DFT results

Compound  Symmetry  System  Functional  Unit-cell parameter a [Å]  b-axis length [Å]  Lattice constant c [Å]  ρ_calc [g/cm^3]  Average nearest-neighbor distance [Å]  min. Pd–1NN distance [Å]
CoNi3Pd2  Amm2  -2.4% isotropic strain within the (001) plane  PBE  3.662  3.658  11.00  10.09  2.494  2.588